Simulation summary

YInN2 in C2/m was studied in SevenNet-0 (machine-learned potential), where its formation energy equals -0.77 eV/atom. Within PBE, La2RuAlO6 in P4/mmm (remark: doubtful: it includes the strain energy of another functional's geometry) is found to have a formation energy of -2.63 eV/atom. BaS in P6_3/mmc (NiAs-type input structure) was studied in PET-MAD-S 1.6+D3(BJ) (machine-learned potential), where its formation energy equals -2.44 eV/atom. As measured, BaS (Fm-3m) has a formation enthalpy of -110 kcal/mol (298 K). HfWSiGe in Pmmm was studied in MACE-MPA-0 (machine-learned potential), where its formation energy equals -0.06 eV/atom. Gd2ZnPtO6 in P21/c was studied in PBE+U, where its formation energy equals -2.60 eV/atom. Within LDA, PbGe3 in P3m1 is found to have a formation energy of 0.17 eV/atom. W2V2SeTe7 in P3m1 was studied in r2SCAN (remark: doubtful: it includes the strain energy of another functional's geometry), where its formation energy equals -0.28 eV/atom. CoCuAl in F-43m was studied in PBEsol, where its formation energy equals 0.23 eV/atom. Within PBE+D3(BJ), a sheet of BiSbBr6 is found to have a formation energy of -0.85 eV/atom. Sn2HfTiO6 in Amm2 was studied in PBE, where its formation energy equals -2.40 eV/atom. Si5C7 in Cm was studied in SevenNet-l3i5 (machine-learned potential), where its formation energy equals 0.40 eV/atom. Within r2SCAN+D3(BJ), Hf2TiS6 in P-3m1 is found to have a formation energy of -1.77 eV/atom. Within PBE, SrSc2TiO6 in R3 (remark: doubtful: it includes the strain energy of another functional's geometry) is found to have a formation energy of -3.21 eV/atom. FeTaP2Br2 in P-6m2 was studied in PBE+D3(BJ), where its formation energy equals -0.30 eV/atom. Within r2SCAN, Ti4WCN4 in Imm2 (remark: doubtful: it includes the strain energy of another functional's geometry) is found to have a formation energy of -1.40 eV/atom. Within PBE, Cu2Pt in Immm (remark: doubtful: it includes the strain energy of another functional's geometry) is found to have a formation energy of -0.09 eV/atom.